First-principles data

Q: What does r²SCAN+U give for ordered Sr0.5Ca0.5MnO3 (P312)?
A: The net magnetic moment is 0.00 μB per atom.

Task: estimate the DFT-r2SCAN result for RbAgPd2F6 (Pmn21).
Answer: net magnetic moment 0.00 μB per atom

Task: estimate the DFT-r2SCAN result for La2CuAlO6 (R-3).
Answer: net magnetic moment 0.00 μB per atom

Q: What does HSEsol give for RbLiZnS2 (I-4m2)?
A: The net magnetic moment is 0.00 μB per atom.

Q: What does DFT-r2SCAN give for WPN3 (P31m) (remark: the magnetic order is undecided)?
A: The net magnetic moment is 0.11 μB per atom.

Task: estimate the PBE+D3 result for CuBr (P42/m).
Answer: net magnetic moment 0.00 μB per atom

Q: What does DFT-r2SCAN give for KNbSiO5 (P-3m1)?
A: The net magnetic moment is 0.00 μB per atom.

Q: What does DFT-PBE give for Os3Ge7 (Im-3m)?
A: The net magnetic moment is 0.00 μB per atom.

Q: What does DFT-r2SCAN give for BaYCuTe2S (Cmcm)?
A: The net magnetic moment is 0.00 μB per atom.

Task: estimate the DFT-PBE result for mu-Mo6Fe7.
Answer: net magnetic moment 0.17 μB per atom

Task: estimate the r²SCAN+rVV10 result for BaAg2As4 (I4/mmm).
Answer: net magnetic moment 0.00 μB per atom

Q: What does r²SCAN+rVV10 give for LiMgPS4 (I-4)?
A: The net magnetic moment is 0.00 μB per atom.

Q: What does r²SCAN+rVV10 give for K2IF2 (I4/mmm)?
A: The net magnetic moment is 0.00 μB per atom.

Task: estimate the DFT-PBE result for Cs2CuNbSe4 (Fddd).
Answer: net magnetic moment 0.00 μB per atom

Q: What does DFT-r2SCAN give for LiLaTe2 (R-3m)?
A: The net magnetic moment is 0.00 μB per atom.

Q: What does DFT-PBE give for antifluorite Na2Se (Fm-3m)?
A: The net magnetic moment is 0.00 μB per atom.